Computed values

1. zinc aluminum telluride in I-4, #82, substitutional Nd on the Zn site (Nd_Zn): r2SCAN+rVV10 with HSE06 band edges number of unpaired electrons outside 4f shells in charge state +1 0.00, number of unpaired electrons outside 4f shells in charge state 0 1, number of unpaired electrons outside 4f shells in charge state -1 0.00